DFT-r2SCAN predicts that Ti5Ge2C3 (space group R-3m) has a shear modulus of 131 GPa and a Young's modulus of 317 GPa.
r2SCAN+rVV10 gives V3SCl7 (space group P3m1) a shear modulus of 16 GPa and a Young's modulus of 40 GPa.
r2SCAN+U gives Mg8V5O16 (space group C2/m) a shear modulus of 108 GPa and a Young's modulus of 263 GPa.
r2SCAN+rVV10 predicts that CdZnSe2 (space group P-4m2) has a shear modulus of 20 GPa and a Young's modulus of 55 GPa.